| crystal | system | functional | remark | core-level N 1s binding-energy shift (relative to N bonded to 2 C and Hf in gaseous HfCp(NMe2)3, a mean over 3 such atoms) [eV] | initial-state part of the N 1s shift (relative to N bonded to 2 C and Hf in gaseous HfCp(NMe2)3, a mean over 3 such atoms) [eV] | final-state (screening) part of the N 1s shift (relative to N bonded to 2 C and Hf in gaseous HfCp(NMe2)3, a mean over 3 such atoms) [eV] |
|---|---|---|---|---|---|---|
| monoclinic HfO2(-111) hydroxylated to 2.3 bridged and 2.3 terminal OH groups/nm² | N atom (in C9H17HfN2O3; bonded to 2 C and Hf, and to Hf of the surface; one of 2 alike) of the adsorbed product of the step O-Hf(C5H5)(NMe2)2* + O3 → O-Hf(C5H5)(NMe2)(NMeCH2-OOOH)* (earlier: HfCp(NMe2)3 binds at O-H and loses NMe2 as HNMe2), adsorption density 0.76 nm⁻² | r2SCAN ΔSCF on r2SCAN+rVV10 geometries | not checked against measurements; the product may have lower forms | 0.31 | 1.38 | -1.07 |